Computed values

r2SCAN+rVV10 gives tetragonal Sr3Te2S (I4/mmm) (T = 300 K) a cubic force at classical thermal amplitudes (% of harmonic) of 18, a four-phonon percentage of the total scattering rate of heat-carrying phonons of 20 and a 100 × κ_C/(κ_P + κ_C) of 5.
r2SCAN+rVV10 predicts that ZnIn2Te2Se2 (C2) (at 300 K) has a cubic force at classical thermal amplitudes (% of harmonic) of 20, a four-phonon percentage of the total scattering rate of heat-carrying phonons of 11 and a 100 × κ_C/(κ_P + κ_C) of 1.